crystal, space group, theory, remark, result, experiment
tetragonal thallium indium telluride, I4/mcm, PET-OMat-S (machine-learned potential), -, isotropic shear modulus μ (Hill approximation) 7.73 GPa; Young's modulus E in the Hill approximation 20.26 GPa; C11 25.12 GPa; C12 15.23 GPa; C13 8.64 GPa; C33 46.71 GPa, -
In3Al2P5, Imm2, PET-MAD-S 1.6 (machine-learned potential), -, isotropic shear modulus μ (Hill approximation) 36.33 GPa; Young's modulus E in the Hill approximation 92.84 GPa; VRH Poisson's ratio 0.278; empirical-model Hv 5.486 GPa; longitudinal sound velocity vl (polycrystalline) 5.495 km s⁻¹; polycrystalline shear wave velocity 3.048 km s⁻¹, -
TiTaGeSi3, C2, PET-OMAD-S (machine-learned potential), -, isotropic shear modulus μ (Hill approximation) 112.1 GPa; Young's modulus E in the Hill approximation 270.4 GPa; VRH Poisson's ratio 0.206; longitudinal sound velocity vl (polycrystalline) 6.407 km s⁻¹; polycrystalline shear wave velocity 3.900 km s⁻¹; Debye temperature ΘD from the average sound velocity 526.2 K, -
La2Pt3AuSn4, Amm2, PET-OMat-S (machine-learned potential), -, isotropic shear modulus μ (Hill approximation) 15.88 GPa; Young's modulus E in the Hill approximation 45.09 GPa; largest normal-mode wavenumber at the simulation cell's Brillouin-zone center 192.4 cm^-1, -
cubic gallium monoarsenide, -, DFT-PBEsol, -, isotropic shear modulus μ (Hill approximation) 43.02 GPa; Young's modulus E in the Hill approximation 106.9 GPa; C11 108.9 GPa; C12 49.09 GPa; C44 54.90 GPa; VRH Poisson's ratio 0.242, "shear modulus = 48.8 GPa (zincblende, isotropic polycrystal average), Young's modulus = 118 GPa, C11 = 118 GPa (293 K), C12 = 53.8 GPa (zincblende, 300 K, recommended value), C44 = 59.44 GPa (β-ZnS type, single crystal, 298 K), Poisson's ratio = 0.24"
TlGaSSe, P3m1, PBE+D3(BJ), -, isotropic shear modulus μ (Hill approximation) 16.36 GPa; Young's modulus E in the Hill approximation 41.41 GPa; C11 69.45 GPa; C12 22.34 GPa; C13 15.03 GPa; C33 36.74 GPa, -
LuYOsAg, F-43m, PET-MAD-S 1.6 (machine-learned potential), -, isotropic shear modulus μ (Hill approximation) 34.50 GPa; Young's modulus E in the Hill approximation 92.43 GPa; C11 135.3 GPa; C12 76.54 GPa; C44 38.41 GPa; VRH Poisson's ratio 0.340, -
GaLuIn2O6, R3, MACE-MPA-0+D3(BJ) (machine-learned potential), -, isotropic shear modulus μ (Hill approximation) 70.07 GPa; Young's modulus E in the Hill approximation 184.8 GPa; C11 289.6 GPa; C12 146.5 GPa; C13 111.9 GPa; C33 229.0 GPa, -
CuAu-ordered Ga2AsP, P-4m2, DFT (LDA), -, isotropic shear modulus μ (Hill approximation) 50.93 GPa; Young's modulus E in the Hill approximation 126.4 GPa; excess enthalpy over a mechanical mixture of F-43m GaAs and F-43m GaP 8.666 meV/atom; VRH Poisson's ratio 0.241; longitudinal sound velocity vl (polycrystalline) 5.539 km s⁻¹; polycrystalline shear wave velocity 3.234 km s⁻¹, -
Al2NP, R3m, DFT-PBE, -, isotropic shear modulus μ (Hill approximation) 54.84 GPa; Young's modulus E in the Hill approximation 141.2 GPa; C11 181.9 GPa; C12 72.38 GPa; C13 57.49 GPa, -
In2TeSe, R3m, PBE+D3, doubtful, isotropic shear modulus μ (Hill approximation) 12.44 GPa; Young's modulus E in the Hill approximation 32.09 GPa; C11 55.18 GPa; C12 17.88 GPa; C13 13.42 GPa; C33 35.31 GPa, -
LiGaSe2, I-42d, MACE-MPA-0 (machine-learned potential), -, isotropic shear modulus μ (Hill approximation) 17.58 GPa; Young's modulus E in the Hill approximation 44.44 GPa; C11 43.97 GPa; C12 18.60 GPa; C13 28.01 GPa; C33 50.66 GPa, -
tantalum tetratelluride, P4/mcc, PET-OMat-S (machine-learned potential), -, isotropic shear modulus μ (Hill approximation) 10.76 GPa; Young's modulus E in the Hill approximation 28.88 GPa; C11 38.67 GPa; C12 33.31 GPa; C13 6.77 GPa; C33 111.7 GPa, -
Sc2MgZnAl2O8, Imm2, SevenNet-l3i5 (machine-learned potential), -, isotropic shear modulus μ (Hill approximation) 77.71 GPa; Young's modulus E in the Hill approximation 200.8 GPa; largest normal-mode wavenumber at the simulation cell's Brillouin-zone center 656.5 cm^-1; excess enthalpy over a mechanical mixture of Imma ScZnAlO4 and Imma ScMgAlO4 -1.443 meV/atom, -
SnSi2Ge3, Cm, GFN1-xTB (tight binding), -, isotropic shear modulus μ (Hill approximation) 32.17 GPa; Young's modulus E in the Hill approximation 83.90 GPa; VRH Poisson's ratio 0.304; empirical-model Hv 4.858 GPa, -
Al2Ga2Sb3Bi, Pmm2, DFT-PBEsol, -, isotropic shear modulus μ (Hill approximation) 26.24 GPa; Young's modulus E in the Hill approximation 66.80 GPa; largest normal-mode wavenumber at the simulation cell's Brillouin-zone center 314.8 cm^-1; excess enthalpy over a mechanical mixture of Pmm2 Ga4Sb3Bi and Pmm2 Al4Sb3Bi 5.157 meV/atom; VRH Poisson's ratio 0.273; longitudinal sound velocity vl (polycrystalline) 3.953 km s⁻¹, -
Ti2Ta2NbVSi12, C2, PET-MAD-S 1.6 (machine-learned potential), -, isotropic shear modulus μ (Hill approximation) 135.6 GPa; Young's modulus E in the Hill approximation 314.7 GPa; largest normal-mode wavenumber at the simulation cell's Brillouin-zone center 397.3 cm^-1; excess enthalpy over a mechanical mixture of P2 TiTaVSi6 and P2 TiTaNbSi6 2.545 meV/atom; VRH Poisson's ratio 0.161; longitudinal sound velocity vl (polycrystalline) 7.327 km s⁻¹, -
Ag3Cu3Sn2, Pm, PET-OMAD-S (machine-learned potential), -, isotropic shear modulus μ (Hill approximation) 28.87 GPa; Young's modulus E in the Hill approximation 79.04 GPa; VRH Poisson's ratio 0.369, -
Zr3TeS2, R32, DFT (r2SCAN), -, isotropic shear modulus μ (Hill approximation) 71.11 GPa; Young's modulus E in the Hill approximation 178.5 GPa; largest normal-mode wavenumber at the simulation cell's Brillouin-zone center 289.2 cm^-1; excess enthalpy over a mechanical mixture of P-6m2 ZrTe and P-6m2 ZrS 133.1 meV/atom, -
WMoN2, P63/mmc, PET-OMAD-S (machine-learned potential), -, isotropic shear modulus μ (Hill approximation) 210.1 GPa; Young's modulus E in the Hill approximation 528.0 GPa; C11 590.2 GPa; C12 217.7 GPa; C13 239.2 GPa; C33 694.5 GPa, -
MgCdZn2O4, Pm, DFT-PBE, -, isotropic shear modulus μ (Hill approximation) 34.46 GPa; Young's modulus E in the Hill approximation 93.89 GPa, -
Al8P4Sb3As, R3m, SevenNet-l3i5 (machine-learned potential), -, isotropic shear modulus μ (Hill approximation) 29.48 GPa; Young's modulus E in the Hill approximation 76.02 GPa; C11 102.5 GPa; C12 39.27 GPa; C13 37.59 GPa; C33 106.9 GPa, -
LaGeSi, I-4m2, SevenNet-l3i5 (machine-learned potential), -, isotropic shear modulus μ (Hill approximation) 16.56 GPa; Young's modulus E in the Hill approximation 45.79 GPa; C11 82.95 GPa; C12 52.74 GPa; C13 57.02 GPa; C33 83.70 GPa, -
In4Sb3P, P-43m, PET-OMat-S+D3(BJ) (machine-learned potential), -, isotropic shear modulus μ (Hill approximation) 20.08 GPa; Young's modulus E in the Hill approximation 52.66 GPa; C11 63.20 GPa; C12 38.20 GPa; C44 27.59 GPa; largest normal-mode wavenumber at the simulation cell's Brillouin-zone center 272.3 cm^-1, -
SnGeO2, P4mm, r2SCAN+rVV10, -, isotropic shear modulus μ (Hill approximation) 29.12 GPa; Young's modulus E in the Hill approximation 73.68 GPa; excess enthalpy over a mechanical mixture of P4/nmm SnO and P4/nmm GeO 18.59 meV/atom; VRH Poisson's ratio 0.265, -
In5AlSb6, Cm, DFT-PBE, -, isotropic shear modulus μ (Hill approximation) 20.61 GPa; Young's modulus E in the Hill approximation 52.48 GPa; VRH Poisson's ratio 0.273; empirical-model Hv 3.113 GPa, -
CsRbK2Se6, Cm, PET-OMat-S+D3(BJ) (machine-learned potential), -, isotropic shear modulus μ (Hill approximation) 8.83 GPa; Young's modulus E in the Hill approximation 22.55 GPa; largest normal-mode wavenumber at the simulation cell's Brillouin-zone center 240.8 cm^-1; excess enthalpy over a mechanical mixture of P1 RbKSe3 and P1 CsKSe3 -4.981 meV/atom; VRH Poisson's ratio 0.277; longitudinal sound velocity vl (polycrystalline) 2.695 km s⁻¹, -
MnFe2Co2, C2/m, PET-OMat-S (machine-learned potential), -, isotropic shear modulus μ (Hill approximation) 83.11 GPa; Young's modulus E in the Hill approximation 207.3 GPa, -
Pa3Sb4, I-43d, SevenNet-l3i5 (machine-learned potential), -, isotropic shear modulus μ (Hill approximation) 28.33 GPa; Young's modulus E in the Hill approximation 75.69 GPa; C11 127.5 GPa; C12 51.60 GPa; C44 23.27 GPa; VRH Poisson's ratio 0.336, -
GaB3P4, P-43m, PET-MAD-S 1.6 (machine-learned potential), -, isotropic shear modulus μ (Hill approximation) 111.8 GPa; Young's modulus E in the Hill approximation 265.1 GPa; largest normal-mode wavenumber at the simulation cell's Brillouin-zone center 720.9 cm^-1; excess enthalpy over a mechanical mixture of F-43m GaP and F-43m BP 207.3 meV/atom; VRH Poisson's ratio 0.186; empirical-model Hv 16.88 GPa, -
Y2Ni2SiTe, R3m, PET-OMat-S+D3(BJ) (machine-learned potential), -, isotropic shear modulus μ (Hill approximation) 54.84 GPa; Young's modulus E in the Hill approximation 139.2 GPa; C11 170.8 GPa; C12 60.70 GPa; C13 72.73 GPa; C33 149.1 GPa, -
InGa2Al3As5P, Cm, MACE-MPA-0+D3(BJ) (machine-learned potential), -, isotropic shear modulus μ (Hill approximation) 34.05 GPa; Young's modulus E in the Hill approximation 89.44 GPa; largest normal-mode wavenumber at the simulation cell's Brillouin-zone center 400.8 cm^-1; excess enthalpy over a mechanical mixture of Cm InGa2Al3P6 and Cm InGa2Al3As6 -4.057 meV/atom; VRH Poisson's ratio 0.313; empirical-model Hv 5.142 GPa, -